{"compound": "Ba2CuAlF9", "space_group": "P21, no. 4", "method": "r2SCAN+U", "shortest Al–F distance [Å]": 1.75, "shortest Cu–F distance [Å]": 1.85, "shortest Ba–F distance [Å]": 2.61}